First-principles data

InGaZnO4 with an amorphous structure, O atom (bonded to 3 Ga; 3.04 Å from the defect) at an O vacancy (charge 0; the missing O was bonded to 1 In, 1 Ga and 1 Zn; nearest metals In at 1.6 Å, Ga at 1.7 Å, Zn at 2.2 Å, Zn at 3.0 Å and Ga at 3.6 Å)
functional: r2SCAN meta-GGA
remark: such values missed their lab check; a learned potential made the glass
nuclear quadrupole coupling constant C_Q of ¹⁷O: 6.23 MHz
electric field gradient asymmetry parameter: 0.36